Simulation summary

According to ωB97M-V//ωB97X-D3(BJ), the gas-phase dissociation GaF3(OMe2)⁺ (in loosely held pieces) → GaF2(OMe2) + F⁺ (remark: not checked against measurements) has an energy change on dissociation at 0 K of 12.29 eV.